Ti_W–H_ad complex in free-standing monolayer 2H-WS2 by HSE06 (remark: the same atoms are lower as another defect; not checked against measurements) -> binding energy (positive if they attract) (between neutral defects) 1.71 eV
Si(100)-(2×1) with two H per dimer, one on each dimer atom, reaction MoOF4 → MoOF4* (in which the surface's Si-H bond parts), 1.18 nm² cell, gas at 10 Pa by transition-state theory on optB88-vdW//r²SCAN+rVV10 (remark: r2SCAN+rVV10 missed its lab check on sticking probabilities; a higher saddle may lie on the way; a spin crossing wasn't calculated; an electron probably moves on adsorption; its electronic state is in doubt; the path was followed in a higher electronic state; with estimated vibrations) -> log10 of the rate constant of the reaction from the adsorbed state in s⁻¹ (250 °C) 0.8
Pca2₁ HfO2, clamped to the polar phase's (111) plane at -2% biaxial strain, in its own lowest orientation by r²SCAN+rVV10 (remark: not checked against measurements) -> shortest edge of the pseudocubic cell 4.982 Å, middle edge of the pseudocubic cell 5.011 Å, longest edge of the pseudocubic cell 5.183 Å
unmodified copper (100), ordered monolayer of the phosphonic acid C18H39O3P (R-PO(OH)2 → RPO3H* + ½ H2, R = octadecyl), 3.94 molecules per nm², 1 per cell by rev-vdW-DF2 (remark: this kind of calculation missed its lab check; such tilts were far too large) -> tilt of the tails from the surface normal 48 degrees